Calculated properties

When Cr(CO)<sub>6</sub> adsorbed on the clean W(110) surface (coverage 0.88 per nm², reacted: split into CrC5O5 (on W) and CO (on W), 1 Cr-C bond opened) is calculated with vdW-DF2 (remark: the same calculation in r2SCAN+rVV10 missed its lab check; other products may be lower), the reactive adsorption energy E<sub>ads</sub> vs. gas-phase adsorbate (more negative = stronger binding) is -2.74 eV.
When the reaction O-Hf(NEt2)3* → O-Hf(NEt2)(NEtCHMe)* + HNEt2 (hydrogen transfer between ligands; following O-H* + Hf(NEt2)4 → O-Hf(NEt2)3* + HNEt2; the grafted Hf is bonded to one O and one OH of the surface) on α-cristobalite SiO<sub>2</sub>(101) with 4.9 Q3 silanols (single Si-OH) per nm² (1.63 nm² cell) is calculated with ωB97M-V//r²SCAN+rVV10 (remark: not checked against measurements; other bonds change too), the barrier for the back reaction of the adsorbed products is 0.96 eV and the overall activation energy, largest rise from any state to a later one, with desorption included is 1.98 eV.
When gaseous NiCl2(OMe2) (name: dichloro(dimethyl ether)nickel) is calculated with ωB97M-V//ωB97X-D3(BJ) (remark: not checked against measurements), the first vertical ionization energy is 10.29 eV, the vertical EA is 1.93 eV, the adiabatic electron affinity (anion is a weakly bound complex of fragments) is 2.29 eV and the anion VDE (anion is a weakly bound complex of fragments) is 3.24 eV.
We ran HSE06 (partly with r²SCAN force constants) + T-matrix and Boltzmann transport on nitrogen-site phosphorus (PN) in beta-trisilicon tetranitride (6h N site, charge +1, 1 unpaired electron, no free-carrier scattering, 1e20 defects/cm³, averaged over directions) (remark: the same calculation in r2SCAN missed its lab check on dopants that give free carriers; the defect's scattering is probably a little low; leaves out scattering by the defect's spin or reorientation; this method makes the pure crystal's conductivity far too high; a defect's relative effect may be much too large) and found that its lattice thermal conductivity suppression (1 − κ<sub>L</sub>/κ<sub>L</sub>,0) at room temperature is 63 %.
When N in place of one Ru atom 3.9 Å below the stepped Ru(10-15) surface (N relaxes off the site) is calculated with rev-vdW-DF2, the signed vertical distance of N above the clean slab's top atoms is -2.22 Å, the off-site displacement of N is 2.00 Å, the r(N–nearest Ru) is 1.96 Å, the Bader charge of the nitrogen atom is -0.96 e and the maximal displacement magnitude among host atoms is 0.21 Å.
We ran HSE06 on r²SCAN geometries on a Ga atom (bonded to 4 O; 3.69 Å from the defect) at an O vacancy holding one H (charge -1; as H on metal; the missing O was bonded to 3 In and 1 Ga; nearest metals Ga at 2.3 Å, In at 2.3 Å, In at 2.4 Å, In at 2.5 Å and Zn at 3.1 Å) in amorphous In-Ga-Zn oxide (In:Ga:Zn = 1:2:1) (remark: such values missed their lab check; a learned potential made the glass; it may ionize in a larger cell; metals trap two of the electrons, and in HSE06 such forms are almost never as stable as charge +1; includes a lasting rearrangement of the glass) and found that its ⁷¹Ga QCC (C_Q) is 16.7 MHz.
When Cu self-diffusion along the Σ9 (111)/(-1-15)[1-10] asymmetric tilt grain boundary in fcc Cu is calculated with RPBE (remark: the same calculation in r2SCAN missed its lab check), the Cu vacancy formation energy is 0.65 eV and the formation energy of the Cu self-interstitial atom (SIA) is 1.03 eV.
When the Nd_Li point defect in R3c LiNbO<sub>3</sub>, located at the 180° domain wall with wall plane (11-20) (the Y wall, charge +2, defect at (0.25, 0.25, 0.25) of the non-polar parent's rhombohedral cell, one defect per 82 Å² of wall) is calculated with r²SCAN on r²SCAN+rVV10 geometries (remark: not checked against measurements; uncorrected for its images' field, which can attract the wall), the barrier to the wall stepping through the defect in the more favorable direction is 0.022 eV, the energy barrier for the domain wall to step through the defect in the harder direction is 0.052 eV, the overall migration barrier of the domain wall past the defect in the easier direction is 0.280 eV and the E<sub>a</sub> for domain-wall motion past the defect (overall, hard direction) is 0.281 eV.